First-principles data

non-crystalline In-Zn oxide of metal composition In:Zn = 1:2, O atom (neighbours Zn at 1.95 Å (which has 4 O), In at 2.09 Å (6 O), Zn at 2.18 Å (5 O), In at 2.19 Å (5 O)), defect-free, quenched sample 4 | DFT (r2SCAN) (remark: not checked against measurements; a learned potential made the glass) | initial-state ΔBE(O 1s) vs. the O mean in the defect-free film: -0.52 eV